Simulation summary

Formula; Case; Method; Remark; Result
bare, unpassivated (10-10) AlN; "F atom (bonded to C; F-C 1.36 Å; one of 3 alike) of intact adsorbed hexafluorobutadiene, adsorbed at a surface density of 1.08 × 10¹⁴ per cm²"; PBEsol ΔSCF on r2SCAN+rVV10 geometries; "not checked against measurements; at best metastable, as a reacted form is lower"; ΔBE F 1s vs. gaseous C4F6 reference averaged over 3 F atoms bonded to C -2.82 eV
4H-silicon carbide; As_Si-F_C pair, 4H polytype, charge +2, on the C site with 4 Si at 1.89 Å and the Si site with 4 C at 1.89 to 1.90 Å, atom: F with 2 Si at 1.83 to 1.84 Å, part of the defect; r2SCAN ΔSCF; such values missed their lab check, which had only other elements; "F 1s core-level shift with respect to F_C in the +1 charge state 0.35 eV; initial-state contribution to the F 1s core-level shift relative to substitutional F on the C site in charge state +1 0.47 eV; final-state relaxation contribution to the F 1s BE shift (reference: F on the C sublattice at charge +1) -0.12 eV"
amorphous Si2N2O with surface densities of 1.7 NH2, 3.4 OH and 3.4 NH per nm²; "F atom (in C5HF6O2, which has no bond to the surface; bonded to C; one of 6 alike) of reacted hexafluoroacetylacetone (enol) (split into C5HF6O2 (with no bond to the surface) and H (on N)), adsorbed at a surface density of 0.85 × 10¹⁴ per cm²"; PBEsol ΔSCF on r2SCAN+rVV10 geometries; "not checked against measurements; one small patch, and a learned potential made the glass; the surface is metastable, as it has a lower form; other products may be lower"; F 1s binding energy shift with respect to F bonded to C in Hhfac vapor, average of 6 like atoms -1.97 eV
bare TiN(100); "F atom (in F5W; bonded to W) of the adsorbed product of the step WF6 → WF5* + F*, coverage 0.86 per nm²"; r2SCAN ΔSCF on r2SCAN+rVV10 geometries; "not checked against measurements; the program warned about the relaxation's electronic state; the product may have lower forms"; "F 1s BE shift (after adding the work function of the surface without adsorbates, reference: F attached to W in WF6 vapor) -6.68 eV; F 1s BE shift, initial-state part (adsorbate-free surface WF added, reference: F bonded to W in gas-phase WF6) -4.09 eV; electronic relaxation part of the work-function-corrected fluorine 1s XPS shift vs. F attached to W in WF6 vapour (Φ of the adsorbate-free surface added) -2.59 eV"
clean m-HfO2(-111); "F atom (bonded to N; one of 3 alike) of intact adsorbed NF3, adsorbed at a surface density of 0.76 × 10¹⁴ per cm²"; PBEsol ΔSCF on r2SCAN+rVV10 geometries; "not checked against measurements; at best metastable, as a reacted form is lower; less sure, as electrons probably drifted into a level that the hole pulls down"; F 1s XPS chemical shift referenced to the F atom bonded to N in the free NF3 molecule -1.00 eV
bare RuAl(110); F atom (bonded to Al and Ru of the surface) of reacted ClF3 (split into Cl (on Al and Ru), F (on Al and Ru) and 2 × F (on Al)), coverage 1.00 per nm²; r2SCAN ΔSCF on r2SCAN+rVV10 geometries; "not checked against measurements; other products may be lower"; "ΔEB(F 1s) + Φ(adsorbate-free surface), relative to the average over 3 F bonded to Cl in gaseous ClF3 -4.22 eV; initial-state part of the F 1s shift (relative to F bonded to Cl in gaseous ClF3, a mean over 3 such atoms, after adding the adsorbate-free surface's work function) -1.45 eV; final-state (screening) part of the F 1s shift (relative to F bonded to Cl in gaseous ClF3, a mean over 3 such atoms, after adding the adsorbate-free surface's work function) -2.77 eV"
α-cristobalite SiO2(101) with 2.4 OSiMe3 and 2.4 OH per nm²; "F atom (in F3S; bonded to S; F-S 1.73 Å; one of 2 alike) of reacted SF4 (split into CH3F3S (with CH3 from the slab, with no bond to the surface) and F (on Si)), coverage 0.61 per nm²"; HSE06 ΔSCF on r2SCAN+rVV10 geometries; "not checked against measurements; one of several forms of this termination; other products may be lower"; ΔBE F 1s vs. gaseous SF4 reference averaged over 4 F atoms bonded to S -4.03 eV
pristine (010) facet of Pnma NiSi (smallest lattice constant b); "F atom (in F2S; bonded to S; F-S 1.63 Å) of reacted SF4 (split into F2S (on Ni) and 2 × F (on Si)), adsorbed at a surface density of 0.89 × 10¹⁴ per cm²"; RPBE ΔSCF on r2SCAN+rVV10 geometries; "not checked against measurements; the thin slab distorts; the surface is metastable, as it has a lower form; other products may be lower"; ΔEB(F 1s) + Φ(adsorbate-free surface), relative to the average over 4 F bonded to S in gaseous SF4 -4.35 eV
clean Rh(111); "F atom (bonded to Ta; one of 3 alike) of intact adsorbed TaF5, adsorbed at a surface density of 1.01 × 10¹⁴ per cm²"; PBEsol ΔSCF on r2SCAN+rVV10 geometries; not checked against measurements; ΔEB(F 1s) + Φ(adsorbate-free surface), relative to the average over 5 F bonded to Ta in gaseous TaF5 -3.47 eV
bare β-Ga2O3 (010) surface; F atom (bonded to Ga of the surface) of reacted MoF6 (split into F4Mo (on Ga and O) and 2 × F (on Ga)), adsorbed at a surface density of 0.73 × 10¹⁴ per cm²; HSE06 ΔSCF on r2SCAN+rVV10 geometries; "not checked against measurements; the surface is metastable, as it has a lower form; other products may be lower"; F 1s XPS chemical shift referenced to the F atom bonded to Mo in the free MoF6 molecule -3.76 eV
bare cubic TaN(100), distorted; "F atom (bonded to B, and to Ta of the surface; one of 2 alike) of intact adsorbed BF3, coverage 0.65 per nm²"; RPBE ΔSCF on r2SCAN+rVV10 geometries; "not checked against measurements; the thin slab distorts; the surface is metastable, as it has a lower form; the slab is probably too thin, so it may be 0.4 eV off"; F 1s BE shift (after adding the work function of the surface without adsorbates, reference: F attached to B in BF3 vapor) -4.53 eV
clean α-Al2O3(0001) surface; F atom (bonded to Si, and to Al of the surface) of intact adsorbed SiF2, adsorbed at a surface density of 0.73 × 10¹⁴ per cm²; PBEsol ΔSCF on r2SCAN+rVV10 geometries; "not checked against measurements; partly dissociated, with a bond stretched by over 18%; at best metastable, as a reacted form is lower"; F 1s XPS chemical shift referenced to the F atom bonded to Si in the free SiF2 molecule -1.50 eV